Calculated properties

We ran r²SCAN+rVV10 with PBEsol's Born charges and ε∞ on a rutile cell of 16 TiO2 formula units with 2 Ti replaced with Al and 1 O atom removed (lowest arrangement found, (101) film at +2% biaxial strain, space group P1, the ideal rutile cell's axes, single domain at 0 K and fixed strain) (remark: this method missed its lab check; the rutile cell can't hold a distortion that may lower it; for one orientation of the dopants; seems to include a switch that may be irreversible; the cell is polar, so this may be a frozen ferroelectric's response; r2SCAN+rVV10 missed a lab check of how strain shifts anatase's soft mode; undoped rutile TiO2 comes out much too soft) and found that its induced OOP polarization at 1 MV/cm (dielectrically softer sense) is 27.10 μC/cm² and its stored energy density at an out-of-plane field of 1 MV/cm in the softer direction is 5.89 J/cm³.
We ran r²SCAN+rVV10 with PBEsol's Born charges and ε∞ on perovskite-phase CaTiO3 ((111) film clamped to the lattice of SrRuO3, space group Pc, pseudocubic axes a ≤ b ≤ c, single domain at 0 K and fixed strain) (remark: this method missed its lab check; the field probably drives it into or near another form; the cell is polar, so this may be a frozen ferroelectric's response; r2SCAN+rVV10 missed a lab check of how strain shifts anatase's soft mode; r2SCAN+rVV10 overestimates undoped CaTiO3's permittivity) and found that its induced OOP polarization at 1 MV/cm (dielectrically softer sense) is 27.71 μC/cm² and its stored energy density at an out-of-plane field of 1 MV/cm in the softer direction is 16.75 J/cm³.
When silicon-alloyed rutile TiO2 containing 1 Si in place of Ti per 8 formula units ((110) film clamped to the lattice of RuO2, space group P1, the ideal rutile cell's axes a ≤ b, single domain at 0 K and fixed strain) is calculated with LDA (remark: the same calculation in r2SCAN+rVV10 missed its lab check; for one orientation of the dopants; seems to include a switch that may be irreversible; the cell is polar, so this may be a frozen ferroelectric's response; r2SCAN+rVV10 missed a lab check of how strain shifts anatase's soft mode; undoped rutile TiO2 comes out much too soft), the induced OOP polarization at 1 MV/cm (dielectrically softer sense) is 13.35 μC/cm² and the stored energy density at an out-of-plane field of 1 MV/cm in the softer direction is 6.13 J/cm³.
We ran GGA-PBEsol on SrTiO3 (perovskite, 4 f.u. cell, 1 Hf in place of Ti) ((001) film at -1% biaxial strain, space group P1, pseudocubic axes a ≤ b, single domain at 0 K and fixed strain) (remark: the same calculation in r2SCAN+rVV10 missed its lab check; functionals give different space groups; for one orientation of the dopants; the cell is polar, so this may be a frozen ferroelectric's response; r2SCAN+rVV10 missed a lab check of how strain shifts anatase's soft mode; omits the quantum motion that keeps real SrTiO3 non-polar) and found that its induced OOP polarization at 1 MV/cm (dielectrically softer sense) is 4.14 μC/cm² and its stored energy density at an out-of-plane field of 1 MV/cm in the softer direction is 2.12 J/cm³.
When a rutile cell of 8 TiO2 formula units with 1 Ti replaced with Mg and 1 O atom removed (lowest arrangement found, (110) film clamped to the lattice of SnO2, space group P1, the ideal rutile cell's axes a ≤ b, single domain at 0 K and fixed strain) is calculated with GGA-PBEsol (remark: the same calculation in r2SCAN+rVV10 missed its lab check; for one orientation of the dopants; the cell is polar, so this may be a frozen ferroelectric's response; r2SCAN+rVV10 missed a lab check of how strain shifts anatase's soft mode; undoped rutile TiO2 comes out much too soft), the induced OOP polarization at 1 MV/cm (dielectrically softer sense) is 2.83 μC/cm² and the stored energy density at an out-of-plane field of 1 MV/cm in the softer direction is 1.41 J/cm³.
When TiO2 (anatase, 8 f.u. cell, 1 Sn in place of Ti) ((101) film at +2% biaxial strain, space group Cm, the ideal anatase cell's axes, single domain at 0 K and fixed strain) is calculated with LDA (remark: the same calculation in r2SCAN+rVV10 missed its lab check; r2SCAN+rVV10 missed a lab check of how strain shifts anatase's soft mode), the induced OOP polarization at 1 MV/cm (dielectrically softer sense) is 3.30 μC/cm² and the stored energy density at an out-of-plane field of 1 MV/cm in the softer direction is 1.64 J/cm³.
We ran GGA-PBEsol on SrTiO3 (perovskite, 4 f.u. cell, 1 Hf in place of Ti) ((001) film clamped to the lattice of SrMoO3, space group P1, pseudocubic axes a ≤ b, single domain at 0 K and fixed strain) (remark: the same calculation in r2SCAN+rVV10 missed its lab check; for one orientation of the dopants; the cell is polar, so this may be a frozen ferroelectric's response; r2SCAN+rVV10 missed a lab check of how strain shifts anatase's soft mode; omits the quantum motion that keeps real SrTiO3 non-polar) and found that its induced OOP polarization at 1 MV/cm (dielectrically softer sense) is 5.26 μC/cm² and its stored energy density at an out-of-plane field of 1 MV/cm in the softer direction is 2.80 J/cm³.
When perovskite-phase SrTiO3 ((001) film at -2% biaxial strain, space group I4cm, pseudocubic axes a ≤ b, single domain at 0 K and fixed strain) is calculated with LDA (remark: the same calculation in r2SCAN+rVV10 missed its lab check; seems to include a switch that may be irreversible; the cell is polar, so this may be a frozen ferroelectric's response; r2SCAN+rVV10 missed a lab check of how strain shifts anatase's soft mode; omits the quantum motion that keeps real SrTiO3 non-polar), the induced OOP polarization at 1 MV/cm (dielectrically softer sense) is 41.80 μC/cm² and the stored energy density at an out-of-plane field of 1 MV/cm in the softer direction is 2.85 J/cm³.
When rutile TiO2 with 1 Zr for Ti in 8 formula units ((101) film clamped to the lattice of SnO2, space group P1, the ideal rutile cell's axes, single domain at 0 K and fixed strain) is calculated with LDA (remark: the same calculation in r2SCAN+rVV10 missed its lab check; for one orientation of the dopants; the cell is polar, so this may be a frozen ferroelectric's response; r2SCAN+rVV10 missed a lab check of how strain shifts anatase's soft mode; undoped rutile TiO2 comes out much too soft), the induced OOP polarization at 1 MV/cm (dielectrically softer sense) is 11.75 μC/cm² and the stored energy density at an out-of-plane field of 1 MV/cm in the softer direction is 5.87 J/cm³.
When rs-MgO (16-f.u. supercell, 1 Mg replaced with Be) ((111) film clamped to the lattice of VN, space group Cm, pseudocubic axes a ≤ b ≤ c, single domain at 0 K and fixed strain) is calculated with GGA-PBEsol (remark: not checked against measurements; r2SCAN+rVV10 missed a lab check of how strain shifts anatase's soft mode; r2SCAN+rVV10 misses the rise in permittivity seen in real (Be,Mg)O films), the induced OOP polarization at 1 MV/cm (dielectrically softer sense) is 0.85 μC/cm² and the stored energy density at an out-of-plane field of 1 MV/cm in the softer direction is 0.43 J/cm³.
We ran LDA on TiO2 (anatase, 8 f.u. cell, 1 Zr in place of Ti) ((101) film at +2% biaxial strain, space group P1, the ideal anatase cell's axes, single domain at 0 K and fixed strain) (remark: the same calculation in r2SCAN+rVV10 missed its lab check; the cell is polar, so this may be a frozen ferroelectric's response; r2SCAN+rVV10 missed a lab check of how strain shifts anatase's soft mode) and found that its induced OOP polarization at 1 MV/cm (dielectrically softer sense) is 4.03 μC/cm² and its stored energy density at an out-of-plane field of 1 MV/cm in the softer direction is 2.02 J/cm³.
When a rutile cell of 8 TiO2 formula units with 2 Ti replaced with Al and 1 O atom removed (lowest arrangement found, (001) film at -2% biaxial strain, space group Cm, the ideal rutile cell's axes a ≤ b, single domain at 0 K and fixed strain) is calculated with LDA (remark: the same calculation in r2SCAN+rVV10 missed its lab check; r2SCAN+rVV10 missed a lab check of how strain shifts anatase's soft mode; undoped rutile TiO2 comes out much too soft), the induced OOP polarization at 1 MV/cm (dielectrically softer sense) is 5.61 μC/cm² and the stored energy density at an out-of-plane field of 1 MV/cm in the softer direction is 2.81 J/cm³.